1. RuIr3O8 (Cmmm): GGA-PBEsol lowest optical phonon at the zone centre (negative if imaginary) 173.6 cm⁻¹
2. CdHgZnTe₃ (Imm2): Stillinger-Weber (force field) lowest optical phonon at the zone centre (negative if imaginary) 48.44 cm⁻¹
3. Ta2NbC3 (Immm): GGA-PBEsol lowest optical phonon at the zone centre (negative if imaginary) 126.0 cm⁻¹
4. WMoSi₄ (P2₁/m): PET-OMat-S (machine-learned potential) lowest optical phonon at the zone centre (negative if imaginary) 147.9 cm⁻¹
5. SnZnTe2 (R3m): PBE+D3(BJ) lowest optical phonon at the zone centre (negative if imaginary) 30.50 cm⁻¹
6. Ti₂TaW₃ (P3m1): PET-OMAD-S (machine-learned potential) lowest optical phonon at the zone centre (negative if imaginary) 112.7 cm⁻¹
7. Sc2BiO4Br (P4/mmm): MACE-MPA-0 (machine-learned potential) lowest optical phonon at the zone centre (negative if imaginary) 27.77 cm⁻¹
8. In2SeS (R3m): PBE+D3(BJ) lowest optical phonon at the zone centre (negative if imaginary) 41.58 cm⁻¹
9. Pb₃Cd₂Te₅ (C2/m): PET-OMAD-S (machine-learned potential) lowest optical phonon at the zone centre (negative if imaginary) 32.09 cm⁻¹
10. RuPtGeSi (P21): GGA-PBE lowest optical phonon at the zone centre (negative if imaginary) 62.44 cm⁻¹
11. Pb₆S₅Se (C2/m): GGA-PBE lowest optical phonon at the zone centre (negative if imaginary) 37.01 cm⁻¹
12. Mg2Cd3SeTe4 (Cm): SevenNet-l3i5 (machine-learned potential) lowest optical phonon at the zone centre (negative if imaginary) 27.16 cm⁻¹
13. Pt3Pd2 (R-3m): EAM (force field) lowest optical phonon at the zone centre (negative if imaginary) 43.15 cm⁻¹
14. AuCuAl₄ (I422): PET-OMAD-S (machine-learned potential) lowest optical phonon at the zone centre (negative if imaginary) 79.03 cm⁻¹
15. Sc₂InAl₃N₆ (P31m): PET-OMat-S+D3(BJ) (machine-learned potential) lowest optical phonon at the zone centre (negative if imaginary) 154.6 cm⁻¹
16. YTaO₄ (I4̄m2): GGA-PBE (remark: doubtful) lowest optical phonon at the zone centre (negative if imaginary) -38.74 cm⁻¹